First-principles data

tetragonal ordered Ba0.5Sr0.5Zr0.5Ti0.5O3 (I-4) / DFT (PBEsol) (remark: doubtful: the cell and its end members may not have kept one structure) / energy of mixing from BaSrZr2O6 and BaSrTi2O6 in the I-42m structure 5.081 meV/atom